DFT results

With HSE, we obtain for Li6Be3(BO3)4 in P-1 a theoretical energy gap of 7.5 eV. With r²SCAN, we obtain for Ga2ScLa3 in Ibam, no. 72 a theoretical energy gap of 0.0 eV. With r²SCAN, we obtain for La3Al3Si2 in Cmcm a ρλ figure of merit along the worst transport axis of 29.3 ×10⁻¹⁶ Ω m². Calculations on MoK3O4 in Pmn21, no. 31 with r2SCAN+U yield a N_v at 300 K of 7.7e+20 cm^-3 and an energy offset ΔE to the next same-spin valence band of 0.00 eV. With r²SCAN, we obtain for Eu3GdO4Cl4 in Pmm2 a Gd local moment of 6.85 μB. Calculations on C14H10N2O4S in P-1 with r2SCAN+rVV10 yield a Bader volume averaged over C sites of 10.8 Å^3, a Bader volume averaged over H sites of 6.2 Å^3, a Bader volume averaged over O sites of 17.6 Å^3, a Bader volume averaged over N sites of 9.5 Å^3 and a Bader volume averaged over S sites of 5.8 Å^3. Calculations on SrCaSi in P4/nmm with r²SCAN yield a band-gap shift per unit pressure of -23.0 meV/GPa, a theoretical bandgap volume deformation potential α_V of 0.79 eV, a theoretical change in the smallest direct energy gap per unit volumetric strain of 2.05 eV and a bulk modulus B of 34.4 GPa. With r²SCAN, we obtain for SrPt2Sn2 in P4/nmm a mass density of 10.2 g/cm³. With HSE, we obtain for IrBa2O6 in P63mc, no. 186 a theoretical E_g (one spin channel) of 1.62 eV. Calculations on Co2PrGe2 in I4/mmm, no. 139 with r²SCAN (remark: 4f moments left out) yield a volume dependence of the magnetic moment, ∂ln m/∂ln V of 2.35 and a bulk modulus B of 110 GPa. With r²SCAN, we obtain for V2Fe3Si in P63/mmc a V 3d projected DOS at the Fermi level (states/eV per V atom) of 1.50, a Fe 3d projected DOS at the Fermi level (states/eV per Fe atom) of 0.74 and a Si 3p projected DOS at the Fermi level (states/eV per Si atom) of 0.15. With r2SCAN+rVV10, we obtain for Cd3AsIBr2 in Pm, no. 6 a theoretical spin-orbit-corrected direct band-gap energy of 1.24 eV. Calculations on Ba3In2Ga3 in P63/mmc with r²SCAN yield an average interband ε₂ between 800 and 2500 nm of 23. Calculations on Al3Ag5Sr2 in Ibam, no. 72 with r²SCAN yield an electric field gradient V_zz at Sr of 1.73 ×10²¹ V/m², an EFG asymmetry (Sr) of 0.46, an abs(C_Q) for Sr of 12.7 MHz and a highest zero-field quadrupole resonance frequency of the Sr nuclei of 2.09 MHz. Calculations on In5Ag4Ca2 in Immm, no. 71 with r²SCAN yield a small-sphere absorption in water over the 400–700 nm range of 16 μm²/μm³ and a small-sphere absorption in water over the 700–1350 nm range of 4.2 μm²/μm³. With r2SCAN+rVV10, we obtain for BeSO4·4H2O in I-4c2, no. 120 a theoretical direct gap E_g^dir of 6.20 eV.